Relaxed structures from a DFT study of these cases:
- tricarbonyl(trimethylenemethane)ruthenium adsorbed on a full inhibitor layer of diethyl disulfide (bound by Et2S2 → 2 C2H5S*; 2.8 per nm²) on bare TiN(100)
- the reaction Ru(tmm)(CO)3 → Ru(tmm)(CO)2* + CO* (Ru(tmm)(CO)3 = tricarbonyl(trimethylenemethane)ruthenium) at a full inhibitor layer of diethyl disulfide (bound by Et2S2 → 2 C2H5S*; 2.8 per nm²) on bare TiN(100)
- the reaction [C2H5S]* + Ru(tmm)(CO)3 → [C2H5S]Ru(tmm)(CO)2* + CO (Ru(tmm)(CO)3 = tricarbonyl(trimethylenemethane)ruthenium) at a full inhibitor layer of diethyl disulfide (bound by Et2S2 → 2 C2H5S*; 2.8 per nm²) on bare TiN(100)
- tricarbonyl(trimethylenemethane)ruthenium adsorbed on a full inhibitor layer of diethyl disulfide (bound by Et2S2 → 2 C2H5S*; 2.8 per nm²), less one molecule per cell, on bare TiN(100)
- the reaction [C2H5S]* + Ru(tmm)(CO)3 → [C2H5S]Ru(tmm)(CO)2* + CO (Ru(tmm)(CO)3 = tricarbonyl(trimethylenemethane)ruthenium) at a full inhibitor layer of diethyl disulfide (bound by Et2S2 → 2 C2H5S*; 2.8 per nm²), less one molecule per cell, on bare TiN(100)
- the reaction Ru(tmm)(CO)3 → Ru(tmm)(CO)2* + CO* (Ru(tmm)(CO)3 = tricarbonyl(trimethylenemethane)ruthenium) at a full inhibitor layer of diethyl disulfide (bound by Et2S2 → 2 C2H5S*; 2.8 per nm²), less one molecule per cell, on bare TiN(100)

They can include metastable forms and reference structures, such as a clean host or a free molecule. Learned potentials proposed many of the starting structures, and made any amorphous part.

A slab (C26H56N80O2RuS10Ti80), relaxed in r2SCAN+rVV10 with the first 80 atoms held:
255
Lattice="13.3585 0 0 0 13.3585 0 0 0 30" pbc="T T F"
N 0 0 6
N 6.679 0 6
Ti 4.676 0.668 6
Ti 11.355 0.668 6
N 2.672 1.336 6
N 9.351 1.336 6
Ti 0.668 2.004 6
Ti 7.347 2.004 6
N 5.343 2.672 6
N 12.023 2.672 6
Ti 3.34 3.34 6
Ti 10.019 3.34 6
N 1.336 4.008 6
N 8.015 4.008 6
Ti 6.011 4.676 6
Ti 12.691 4.676 6
N 4.008 5.343 6
N 10.687 5.343 6
Ti 2.004 6.011 6
Ti 8.683 6.011 6
N 0 6.679 6
N 6.679 6.679 6
Ti 4.676 7.347 6
Ti 11.355 7.347 6
N 2.672 8.015 6
N 9.351 8.015 6
Ti 0.668 8.683 6
Ti 7.347 8.683 6
N 5.343 9.351 6
N 12.023 9.351 6
Ti 3.34 10.019 6
Ti 10.019 10.019 6
N 1.336 10.687 6
N 8.015 10.687 6
Ti 6.011 11.355 6
Ti 12.691 11.355 6
N 4.008 12.023 6
N 10.687 12.023 6
Ti 2.004 12.691 6
Ti 8.683 12.691 6
Ti 0 0 8.112
Ti 6.679 0 8.112
N 4.676 0.668 8.112
N 11.355 0.668 8.112
Ti 2.672 1.336 8.112
Ti 9.351 1.336 8.112
N 0.668 2.004 8.112
N 7.347 2.004 8.112
Ti 5.343 2.672 8.112
Ti 12.023 2.672 8.112
N 3.34 3.34 8.112
N 10.019 3.34 8.112
Ti 1.336 4.008 8.112
Ti 8.015 4.008 8.112
N 6.011 4.676 8.112
N 12.691 4.676 8.112
Ti 4.008 5.343 8.112
Ti 10.687 5.343 8.112
N 2.004 6.011 8.112
N 8.683 6.011 8.112
Ti 0 6.679 8.112
Ti 6.679 6.679 8.112
N 4.676 7.347 8.112
N 11.355 7.347 8.112
Ti 2.672 8.015 8.112
Ti 9.351 8.015 8.112
N 0.668 8.683 8.112
N 7.347 8.683 8.112
Ti 5.343 9.351 8.112
Ti 12.023 9.351 8.112
N 3.34 10.019 8.112
N 10.019 10.019 8.112
Ti 1.336 10.687 8.112
Ti 8.015 10.687 8.112
N 6.011 11.355 8.112
N 12.691 11.355 8.112
Ti 4.008 12.023 8.112
Ti 10.687 12.023 8.112
N 2.004 12.691 8.112
N 8.683 12.691 8.112
Ti 11.348 0.641 10.22
Ti 4.648 0.699 10.236
Ti 0.694 2 10.229
N 12.027 2.657 10.223
Ti 9.986 3.287 10.207
Ti 3.322 3.395 10.243
Ti 6.036 4.683 10.248
Ti 12.747 4.67 10.195
N 10.691 5.327 10.238
Ti 2.014 6.007 10.236
Ti 8.676 6.018 10.229
Ti 4.669 7.328 10.225
Ti 11.332 7.359 10.222
Ti 7.385 8.64 10.212
Ti 0.655 8.685 10.24
N 5.339 9.351 10.237
Ti 3.293 10.043 10.232
Ti 10.024 10.01 10.212
N 8.011 10.694 10.224
Ti 12.71 11.332 10.249
Ti 5.99 11.384 10.189
Ti 2.01 12.679 10.24
Ti 8.681 12.741 10.22
N 6.659 0.009 10.264
N 9.351 1.324 10.284
N 2.67 1.355 10.266
Ti 7.36 1.982 10.251
N 5.346 2.687 10.26
N 1.344 4.009 10.269
N 8.018 3.999 10.263
N 4.023 5.353 10.268
N 0.001 6.679 10.263
N 6.682 6.677 10.284
N 2.668 8.024 10.278
N 9.355 8.007 10.273
N 12.015 9.344 10.255
N 1.327 10.685 10.291
N 4.005 12.037 10.262
N 10.684 12.015 10.254
N 0.004 13.346 10.27
Ti 12.025 2.641 12.192
N 12.667 4.625 12.218
Ti 10.69 5.345 12.198
Ti 5.344 9.357 12.201
Ti 8.009 10.691 12.185
N 6.034 11.314 12.218
N 4.633 0.738 12.287
N 11.393 0.68 12.289
N 0.615 1.995 12.294
Ti 5.351 2.702 12.308
N 10.061 3.307 12.271
N 3.361 3.401 12.299
Ti 8.068 3.935 12.346
N 6.062 4.673 12.339
N 2.028 6.019 12.3
N 8.735 5.965 12.305
Ti 0.017 6.633 12.35
N 11.347 7.273 12.303
N 4.686 7.405 12.298
N 0.6 8.662 12.28
N 7.347 8.739 12.263
N 3.377 10.068 12.319
N 9.963 10.051 12.251
N 12.646 11.309 12.326
Ti 10.688 12.063 12.347
N 2.057 12.712 12.291
N 8.613 12.678 12.286
Ti 6.624 13.348 12.348
Ti 2.642 1.413 12.358
N 7.335 1.966 12.36
Ti 6.724 6.662 12.426
Ti 2.655 8.046 12.398
Ti 11.968 9.33 12.355
Ti 4.024 12.054 12.377
Ti 0.036 13.286 12.366
Ti 4.023 5.396 12.457
Ti 9.345 1.273 12.674
Ti 1.321 4.029 12.703
Ti 9.342 8.015 12.674
Ti 1.346 10.663 12.694
O 5.367 2.721 14.502
H 11.117 3.465 14.532
S 0.101 5.317 14.545
S 10.729 9.102 14.539
S 2.198 2.686 14.611
S 7.902 7.216 14.6
S 1.802 8.96 14.564
H 6.293 9.001 14.643
S 0.928 12.228 14.614
S 5.344 12.297 14.558
S 10.297 13.129 14.58
S 4.39 6.199 14.742
H 8.674 11.373 14.689
S 8.819 2.867 14.767
H 7.901 9.538 15.15
H 3.735 0.576 15.321
H 0.327 1.334 15.309
H 11.524 6.979 15.313
C 7.154 8.749 15.272
H 12.152 11.359 15.276
C 6.081 2.729 15.429
C 10.458 3.334 15.4
H 3.579 10.34 15.423
C 8.973 12.167 15.382
H 8.107 12.814 15.513
H 3.885 8.608 15.635
C 0.82 2.22 15.714
H 0.111 3.05 15.696
H 9.918 5.404 15.701
C 3.133 9.394 15.735
C 4.533 0.007 15.8
H 1.564 6.745 15.787
C 11.426 7.961 15.775
C 13.109 11.469 15.783
H 10.829 2.473 15.962
H 3.623 4.308 16.033
H 1.935 5.036 15.982
C 1.13 5.763 15.98
H 12.441 8.316 15.981
H 0.132 10.467 15.988
H 5.287 0.715 16.135
C 10.446 4.601 16.223
C 4.327 5.123 16.208
H 5.303 4.662 16.296
H 11.47 4.923 16.397
H 10.22 10.811 16.487
C 6.703 8.668 16.714
C 9.44 11.544 16.685
H 3.099 12.034 16.718
Ru 7.363 2.837 16.755
H 9.562 7.584 16.802
H 5.957 7.887 16.837
H 12.507 13.246 16.86
C 10.577 7.908 17.034
H 6.253 9.626 16.993
C 4.006 12.575 16.984
H 2.003 1.115 17.148
C 1.332 1.973 17.123
C 7.414 4.694 17.082
C 12.968 12.277 17.059
H 9.958 4.445 17.182
C 2.613 9.449 17.163
H 8.608 11.036 17.182
C 0.389 5.723 17.305
H 12.932 6.443 17.341
H 1.906 10.267 17.308
H 4.744 11.855 17.347
H 8.517 0.32 17.369
H 3.16 6.526 17.397
H 2.104 8.52 17.429
H 7.533 8.461 17.39
H 9.847 12.288 17.37
H 6.697 0.105 17.495
H 1.876 2.843 17.499
H 13.339 4.731 17.51
O 7.441 5.748 17.543
C 4.031 5.88 17.491
H 10.526 8.881 17.524
H 0.578 12.447 17.535
C 7.558 0.754 17.596
H 10.994 7.194 17.75
H 0.499 1.772 17.802
H 4.876 6.501 17.789
H 12.33 11.741 17.768
H 3.765 13.25 17.811
H 3.442 9.591 17.861
H 1.081 5.964 18.117
H 9.67 2.147 18.335
H 3.845 5.17 18.303
H 5.382 1.959 18.542
C 7.545 1.806 18.556
C 8.718 2.618 18.553
C 6.305 2.513 18.666
H 8.754 3.49 19.195
H 6.251 3.387 19.303

A slab (C23H46N80O3RuS8Ti80), relaxed in r2SCAN+rVV10 with the first 80 atoms held:
241
Lattice="13.3585 0 0 0 13.3585 0 0 0 30" pbc="T T F"
N 0 0 6
N 6.679 0 6
Ti 4.676 0.668 6
Ti 11.355 0.668 6
N 2.672 1.336 6
N 9.351 1.336 6
Ti 0.668 2.004 6
Ti 7.347 2.004 6
N 5.343 2.672 6
N 12.023 2.672 6
Ti 3.34 3.34 6
Ti 10.019 3.34 6
N 1.336 4.008 6
N 8.015 4.008 6
Ti 6.011 4.676 6
Ti 12.691 4.676 6
N 4.008 5.343 6
N 10.687 5.343 6
Ti 2.004 6.011 6
Ti 8.683 6.011 6
N 0 6.679 6
N 6.679 6.679 6
Ti 4.676 7.347 6
Ti 11.355 7.347 6
N 2.672 8.015 6
N 9.351 8.015 6
Ti 0.668 8.683 6
Ti 7.347 8.683 6
N 5.343 9.351 6
N 12.023 9.351 6
Ti 3.34 10.019 6
Ti 10.019 10.019 6
N 1.336 10.687 6
N 8.015 10.687 6
Ti 6.011 11.355 6
Ti 12.691 11.355 6
N 4.008 12.023 6
N 10.687 12.023 6
Ti 2.004 12.691 6
Ti 8.683 12.691 6
Ti 0 0 8.112
Ti 6.679 0 8.112
N 4.676 0.668 8.112
N 11.355 0.668 8.112
Ti 2.672 1.336 8.112
Ti 9.351 1.336 8.112
N 0.668 2.004 8.112
N 7.347 2.004 8.112
Ti 5.343 2.672 8.112
Ti 12.023 2.672 8.112
N 3.34 3.34 8.112
N 10.019 3.34 8.112
Ti 1.336 4.008 8.112
Ti 8.015 4.008 8.112
N 6.011 4.676 8.112
N 12.691 4.676 8.112
Ti 4.008 5.343 8.112
Ti 10.687 5.343 8.112
N 2.004 6.011 8.112
N 8.683 6.011 8.112
Ti 0 6.679 8.112
Ti 6.679 6.679 8.112
N 4.676 7.347 8.112
N 11.355 7.347 8.112
Ti 2.672 8.015 8.112
Ti 9.351 8.015 8.112
N 0.668 8.683 8.112
N 7.347 8.683 8.112
Ti 5.343 9.351 8.112
Ti 12.023 9.351 8.112
N 3.34 10.019 8.112
N 10.019 10.019 8.112
Ti 1.336 10.687 8.112
Ti 8.015 10.687 8.112
N 6.011 11.355 8.112
N 12.691 11.355 8.112
Ti 4.008 12.023 8.112
Ti 10.687 12.023 8.112
N 2.004 12.691 8.112
N 8.683 12.691 8.112
Ti 4.651 0.67 10.212
Ti 11.321 0.658 10.205
Ti 0.692 1.997 10.192
Ti 7.376 1.97 10.223
N 5.353 2.684 10.242
N 12.028 2.669 10.217
Ti 9.994 3.304 10.206
Ti 3.327 3.375 10.226
Ti 6.054 4.713 10.229
Ti 12.726 4.683 10.233
Ti 2.016 6.021 10.238
Ti 4.673 7.336 10.225
Ti 11.32 7.364 10.247
Ti 7.382 8.62 10.228
Ti 0.651 8.676 10.245
N 5.35 9.352 10.236
Ti 3.315 10.035 10.226
Ti 10.024 10.013 10.214
N 8.01 10.688 10.24
Ti 12.685 11.329 10.249
Ti 5.997 11.386 10.197
Ti 8.692 12.733 10.221
N 0 13.345 10.242
N 6.668 0.003 10.253
N 2.671 1.345 10.26
N 9.352 1.331 10.273
N 1.343 4.011 10.258
N 8.021 3.996 10.257
N 4.023 5.349 10.251
N 10.691 5.334 10.251
Ti 8.675 6.016 10.252
N 6.682 6.679 10.304
N 13.352 6.681 10.259
N 2.667 8.026 10.271
N 9.352 8.008 10.289
N 12.013 9.345 10.266
N 1.329 10.683 10.285
N 4.008 12.031 10.266
N 10.683 12.02 10.261
Ti 2.023 12.682 10.262
N 11.386 0.697 12.249
N 0.617 1.968 12.227
Ti 5.332 2.685 12.212
Ti 12.038 2.661 12.185
Ti 10.71 5.33 12.239
Ti 5.341 9.357 12.202
N 9.966 10.067 12.244
Ti 8.01 10.691 12.202
N 6.029 11.312 12.248
Ti 0.026 13.316 12.23
N 4.633 0.741 12.259
N 7.32 1.956 12.301
N 10.076 3.313 12.263
N 3.398 3.377 12.294
N 6.074 4.636 12.293
N 8.714 5.952 12.319
Ti 0.022 6.633 12.299
N 11.341 7.287 12.338
N 4.669 7.411 12.297
N 0.602 8.658 12.293
N 7.337 8.726 12.316
N 3.401 10.062 12.273
N 8.627 12.691 12.319
Ti 2.635 1.382 12.358
Ti 8.051 3.934 12.353
Ti 1.369 3.981 12.36
N 12.7 4.646 12.375
Ti 4 5.394 12.36
N 2.018 6.014 12.377
Ti 2.634 8.055 12.385
Ti 11.981 9.353 12.372
Ti 1.359 10.656 12.392
N 12.683 11.354 12.401
Ti 4.028 12.079 12.354
Ti 10.683 12.081 12.363
N 2.007 12.7 12.448
Ti 6.66 13.338 12.367
Ti 6.668 6.628 12.625
Ti 9.358 1.319 12.703
Ti 9.346 8.029 12.672
H 13.066 2.016 14.615
S 2.002 2.747 14.57
S 8.416 2.738 14.61
H 11.384 3.957 14.584
S 4.873 5.948 14.599
S 1.931 9.165 14.579
S 10.691 9.224 14.555
S 5.604 12.651 14.571
S 10.427 13.331 14.589
H 5.917 3.803 14.694
H 10.107 5.216 14.728
O 0.299 6.254 14.738
S 8.058 7.159 14.651
H 4.556 1.438 14.799
H 4.105 10.171 14.795
H 6.584 9.047 14.869
C 10.642 4.407 15.247
H 8.643 11.829 15.17
H 1.085 0.007 15.298
C 5.222 0.851 15.441
C 0.502 2.092 15.372
C 5.319 4.377 15.41
H 11.383 7.084 15.356
H 6.164 1.398 15.539
C 7.324 8.588 15.533
C 3.438 9.638 15.483
H 4.389 3.83 15.579
H 8.133 9.311 15.669
C 9.168 12.625 15.705
C 9.656 3.388 15.786
C 11.354 8.078 15.801
H 3.935 8.711 15.782
H 8.437 0.051 15.913
C 0.562 6.2 15.859
C 0.712 0.738 16.025
H 12.382 8.396 15.98
H 0.175 2.838 16.103
H 11.189 4.874 16.068
H 10.185 2.521 16.191
H 13.131 0.359 16.433
H 2.597 11.413 16.373
H 7.025 5.113 16.51
H 9.074 3.834 16.595
H 3.643 0.085 16.702
C 6.108 4.551 16.694
H 3.538 6.474 16.728
H 5.876 7.504 16.719
C 3.132 10.513 16.684
H 10.569 11.353 16.742
C 4.574 0.643 16.796
H 1.447 0.804 16.829
H 2.705 4.129 16.83
H 9.535 7.69 16.893
C 6.688 8.217 16.86
C 9.808 12.098 16.977
H 6.382 3.569 17.094
C 10.538 8.069 17.081
H 4.057 10.823 17.177
H 4.345 1.611 17.253
H 6.283 9.116 17.332
H 2.505 9.986 17.405
H 5.235 0.092 17.469
H 5.527 5.078 17.453
H 7.416 7.774 17.543
H 10.46 9.069 17.511
H 10.282 12.905 17.54
H 9.053 11.632 17.616
Ru 0.914 6.133 17.737
C 3.091 6.638 17.703
C 2.287 4.362 17.801
H 11.003 7.418 17.826
H 3.327 7.578 18.19
C 0.355 7.918 18.151
C 12.692 5.197 18.263
H 1.894 3.524 18.365
C 2.741 5.515 18.514
O 0.09 8.987 18.457
O 11.783 4.604 18.631
C 1.984 5.833 19.686
H 2.199 6.755 20.212
H 1.583 5.025 20.285

A slab (C23H46N80O3RuS8Ti80), relaxed in r2SCAN+rVV10 with the first 80 atoms held:
241
Lattice="13.3585 0 0 0 13.3585 0 0 0 30" pbc="T T F"
N 0 0 6
N 6.679 0 6
Ti 4.676 0.668 6
Ti 11.355 0.668 6
N 2.672 1.336 6
N 9.351 1.336 6
Ti 0.668 2.004 6
Ti 7.347 2.004 6
N 5.343 2.672 6
N 12.023 2.672 6
Ti 3.34 3.34 6
Ti 10.019 3.34 6
N 1.336 4.008 6
N 8.015 4.008 6
Ti 6.011 4.676 6
Ti 12.691 4.676 6
N 4.008 5.343 6
N 10.687 5.343 6
Ti 2.004 6.011 6
Ti 8.683 6.011 6
N 0 6.679 6
N 6.679 6.679 6
Ti 4.676 7.347 6
Ti 11.355 7.347 6
N 2.672 8.015 6
N 9.351 8.015 6
Ti 0.668 8.683 6
Ti 7.347 8.683 6
N 5.343 9.351 6
N 12.023 9.351 6
Ti 3.34 10.019 6
Ti 10.019 10.019 6
N 1.336 10.687 6
N 8.015 10.687 6
Ti 6.011 11.355 6
Ti 12.691 11.355 6
N 4.008 12.023 6
N 10.687 12.023 6
Ti 2.004 12.691 6
Ti 8.683 12.691 6
Ti 0 0 8.112
Ti 6.679 0 8.112
N 4.676 0.668 8.112
N 11.355 0.668 8.112
Ti 2.672 1.336 8.112
Ti 9.351 1.336 8.112
N 0.668 2.004 8.112
N 7.347 2.004 8.112
Ti 5.343 2.672 8.112
Ti 12.023 2.672 8.112
N 3.34 3.34 8.112
N 10.019 3.34 8.112
Ti 1.336 4.008 8.112
Ti 8.015 4.008 8.112
N 6.011 4.676 8.112
N 12.691 4.676 8.112
Ti 4.008 5.343 8.112
Ti 10.687 5.343 8.112
N 2.004 6.011 8.112
N 8.683 6.011 8.112
Ti 0 6.679 8.112
Ti 6.679 6.679 8.112
N 4.676 7.347 8.112
N 11.355 7.347 8.112
Ti 2.672 8.015 8.112
Ti 9.351 8.015 8.112
N 0.668 8.683 8.112
N 7.347 8.683 8.112
Ti 5.343 9.351 8.112
Ti 12.023 9.351 8.112
N 3.34 10.019 8.112
N 10.019 10.019 8.112
Ti 1.336 10.687 8.112
Ti 8.015 10.687 8.112
N 6.011 11.355 8.112
N 12.691 11.355 8.112
Ti 4.008 12.023 8.112
Ti 10.687 12.023 8.112
N 2.004 12.691 8.112
N 8.683 12.691 8.112
Ti 4.648 0.668 10.213
Ti 11.322 0.66 10.207
Ti 0.69 1.998 10.195
Ti 7.374 1.971 10.22
N 5.351 2.684 10.24
N 12.027 2.67 10.224
Ti 9.993 3.302 10.207
Ti 3.325 3.377 10.226
Ti 6.055 4.714 10.226
Ti 12.731 4.681 10.231
Ti 2.016 6.021 10.24
Ti 8.671 6.017 10.246
Ti 4.675 7.336 10.226
Ti 11.322 7.369 10.239
Ti 7.383 8.62 10.227
Ti 0.651 8.675 10.244
N 5.35 9.35 10.236
Ti 3.316 10.036 10.227
Ti 10.024 10.013 10.212
N 8.011 10.688 10.238
Ti 12.686 11.329 10.249
Ti 5.993 11.382 10.195
Ti 8.69 12.733 10.224
N 0 13.345 10.244
N 6.666 0.003 10.257
N 2.669 1.346 10.262
N 9.351 1.331 10.281
N 1.343 4.011 10.258
N 8.022 3.996 10.257
N 10.692 5.334 10.251
N 4.024 5.35 10.252
N 6.682 6.679 10.302
N 13.353 6.68 10.259
N 2.668 8.026 10.272
N 9.352 8.008 10.286
N 12.015 9.345 10.265
N 1.329 10.683 10.285
N 4.007 12.03 10.265
N 10.683 12.02 10.259
Ti 2.025 12.682 10.263
N 0.616 1.969 12.232
Ti 5.333 2.688 12.207
Ti 12.036 2.666 12.195
Ti 10.708 5.337 12.223
Ti 5.343 9.353 12.202
N 9.968 10.066 12.245
Ti 8.011 10.692 12.199
N 6.035 11.309 12.238
Ti 0.025 13.318 12.232
N 4.633 0.745 12.261
N 11.389 0.696 12.25
N 7.311 1.954 12.295
N 10.08 3.321 12.276
N 3.399 3.379 12.293
N 6.076 4.635 12.293
N 8.716 5.951 12.319
Ti 0.023 6.631 12.301
N 11.34 7.286 12.329
N 4.67 7.41 12.296
N 0.601 8.656 12.29
N 7.339 8.722 12.315
N 3.403 10.061 12.275
N 8.62 12.687 12.317
Ti 2.637 1.386 12.36
Ti 8.048 3.934 12.36
Ti 1.37 3.987 12.362
N 12.696 4.649 12.384
Ti 4.004 5.394 12.36
N 2.019 6.015 12.379
Ti 2.631 8.054 12.385
Ti 11.983 9.35 12.37
Ti 1.359 10.656 12.396
N 12.683 11.352 12.4
Ti 4.029 12.071 12.371
Ti 10.685 12.073 12.36
N 2.008 12.699 12.45
Ti 6.648 13.343 12.357
Ti 6.673 6.627 12.635
Ti 9.35 1.312 12.679
Ti 9.348 8.031 12.673
S 5.465 12.541 14.539
H 13.03 2.147 14.647
S 1.998 2.787 14.569
S 8.422 2.787 14.592
S 4.899 5.967 14.59
S 1.902 9.187 14.575
S 10.693 9.201 14.553
S 10.407 13.298 14.569
H 5.894 3.794 14.749
O 0.285 6.272 14.727
S 8.08 7.166 14.655
H 6.636 9.08 14.839
H 4.142 10.025 14.79
H 4.668 1.43 14.873
H 10.678 3.551 14.938
H 8.626 11.773 15.095
H 0.957 0.043 15.166
C 0.494 2.15 15.378
H 11.239 7.026 15.417
C 4.779 0.557 15.523
C 5.348 4.426 15.46
C 7.35 8.607 15.522
C 3.388 9.673 15.503
C 9.777 3.529 15.565
C 9.128 12.572 15.648
H 4.412 3.918 15.703
H 8.169 9.316 15.674
H 3.77 0.269 15.824
H 9.491 4.564 15.777
C 0.566 6.251 15.845
C 11.311 8.043 15.813
H 8.384 13.347 15.84
C 0.672 0.755 15.949
H 12.366 8.285 15.942
H 3.775 8.766 15.974
H 2.683 11.639 16.031
H 0.219 2.866 16.158
H 13.102 0.4 16.402
H 6.605 1.276 16.431
H 7.12 5.183 16.44
C 3.104 10.759 16.523
H 10.299 1.717 16.608
H 1.462 0.74 16.704
C 5.629 0.891 16.735
C 6.203 4.65 16.695
H 3.577 6.362 16.713
H 5.847 7.567 16.673
H 10.532 11.331 16.714
C 10.02 2.745 16.843
C 6.675 8.256 16.834
H 2.581 4.075 16.904
C 9.737 12.044 16.934
H 9.515 7.867 16.999
H 4.027 11.062 17.026
H 6.477 3.688 17.133
C 10.554 8.168 17.123
H 5.133 1.659 17.337
H 6.283 9.168 17.293
H 2.388 10.422 17.274
H 5.783 0.011 17.363
H 10.825 3.195 17.425
H 5.667 5.23 17.449
H 9.122 2.729 17.463
H 7.371 7.793 17.535
H 10.577 9.192 17.497
H 8.975 11.538 17.534
H 10.159 12.854 17.532
Ru 0.934 6.245 17.721
C 3.142 6.588 17.68
C 2.176 4.379 17.862
H 10.995 7.522 17.884
C 0.484 8.077 18.04
H 3.442 7.525 18.137
C 12.648 5.491 18.326
O 0.251 9.171 18.282
H 1.72 3.598 18.459
C 2.711 5.523 18.53
O 11.698 5.035 18.776
C 1.978 5.944 19.685
H 2.261 6.868 20.174
H 1.518 5.193 20.315
